Calculated properties

Calculations on the (100) surface of SrAuSi3 (space group I4mm, No. 107) (slab thickness = 4.4 Å) with DFT-r2SCAN yield a surface formation energy of 0.78 J m⁻².

Calculations on the (101) surface of SrNi2Ge2 (space group I4/mmm, No. 139) (slab thickness = 3.8 Å) with DFT-PBEsol yield a surface formation energy of 1.14 J m⁻².

With MACE-MPA-0 (machine-learned potential), we obtain for the (100) surface of orthorhombic Cu2GeSe3 (space group Imm2, No. 44) (slab thickness = 4.0 Å) a surface formation energy of 0.23 J m⁻².

Calculations on the (11-20) surface of Be3ZnS2Te2 (space group R3m, No. 160) (slab thickness = 5.8 Å) with vdW-DF-cx (remark: doubtful: it includes the strain energy of another functional's geometry) yield a surface formation energy of 0.68 J m⁻².

Calculations on the (110) surface of B1 PbS (slab thickness = 8.5 Å) with DFT-r2SCAN (remark: doubtful: it includes the strain energy of another functional's geometry) yield a surface formation energy of 0.32 J m⁻².

Calculations on the (001) surface of BiPO4 (space group Cmcm, No. 63) (slab thickness = 7.2 Å) with DFT-PBEsol yield a surface formation energy of 0.34 J m⁻².

Calculations on the (100) surface of BaNiS2 (space group P4/nmm, No. 129) (slab thickness = 10.8 Å) with vdW-DF-cx (remark: doubtful: it includes the strain energy of another functional's geometry) yield a surface formation energy of 0.86 J m⁻².

With PBE+D3, we obtain for the (110) surface of β-LiAg (space group Pm-3m, No. 221) (slab thickness = 4.4 Å) (remark: doubtful: it includes the strain energy of another functional's geometry) a surface formation energy of 1.04 J m⁻².

Calculations on the (110) surface of Zr2PtZn (space group P4mm, No. 99) (slab thickness = 4.7 Å) with DFT-PBEsol yield a surface formation energy of 1.56 J m⁻².

Calculations on the (010) surface of ordered Ga0.4Al0.6Sb (space group Cm, No. 8) (slab thickness = 6.6 Å) with PBE+D3(BJ) (remark: doubtful: it includes the strain energy of another functional's geometry) yield a surface formation energy of 0.72 J m⁻².

Calculations on the (111) surface of L12 Pd3Sn (space group Pm-3m, No. 221) (slab thickness = 9.3 Å) with RPBE yield a surface formation energy of 0.95 J m⁻².

With DFT-PBE, we obtain for the (100) surface of ordered In2S2.5Se0.5 (space group C2, No. 5) (slab thickness = 4.9 Å) a surface formation energy of 0.30 J m⁻².

Calculations on the (110) surface of Mg2Zn (space group C2/c, No. 15) (slab thickness = 8.6 Å) with WC (remark: doubtful: it includes the strain energy of another functional's geometry) yield a surface formation energy of 0.90 J m⁻².

With DFT-PBEsol, we obtain for the (010) surface of TiW4 (space group Fmmm, No. 69) (slab thickness = 4.5 Å) a surface formation energy of 3.27 J m⁻².

With RPBE, we obtain for the (010) surface of Sc2TiSiO7 (space group Cm, No. 8) (slab thickness = 4.4 Å) (remark: doubtful: it includes the strain energy of another functional's geometry) a surface formation energy of 1.23 J m⁻².

Calculations on the (100) surface of Ga3AsSb2 (space group I-4m2, No. 119) (slab thickness = 4.2 Å) with DFT-PBEsol yield a surface formation energy of 0.49 J m⁻².